| Formula | Symmetry | Functional | Remark | Result |
|---|---|---|---|---|
| trigonal BaSr$_2$As$_2$ | P$\bar{3}$m1, trigonal | WC | doubtful: the cell and its end members may not have kept one structure | energy of mixing from Sr3As2 and Ba3As2 in the P-3m1 structure -25.44 meV/atom |
| cubic LiNbCu$_4$ | F$\bar{4}$3m, cubic | HSE06 hybrid DFT | - | density of states within about 0.2 eV of the Fermi level 0.523 states/eV per atom |